Simulation summary

1. bare Ru(0001) surface versus a methylated amorphous SiO₂ surface used to model SiOCH, with 2.8 Si-CH₃ and 1.4 OH per nm², initial uptake of (1-ethyl-1,4-cyclohexadiene)(ethylbenzene)ruthenium after the inhibitor acetylacetone (enol) (100 Pa; a full layer wherever it stays), P_prec = 10 Pa: transition-state theory on rev-vdW-DF2//r2SCAN+rVV10 (no better than guessing on published processes) (remark: this method missed its lab check on sticking probabilities; first steps on ideal surfaces, not a film's selectivity; one patch of a glass that a learned potential made; the limits are for a further step that takes 1 s or no time; the slab may have a lower form; this approach missed its lab check on selectivity; uptake on Ru(0001) is rough; uptake on SiOCH may be too low) lower limit of log10 of the uptake-rate ratio Ru(0001)/SiOCH at 150 °C -13.2, lower limit of log10 of the uptake-rate ratio Ru(0001)/SiOCH at 250 °C -10.2, lower limit of log10 of the uptake-rate ratio Ru(0001)/SiOCH at 350 °C -8.2, upper limit of log10 of the uptake rate on Ru(0001) over that on SiOCH at 150 °C -10.6, upper limit of log10 of the uptake rate on Ru(0001) over that on SiOCH at 250 °C -5.6, upper limit of log10 of the uptake rate on Ru(0001) over that on SiOCH at 350 °C -2.8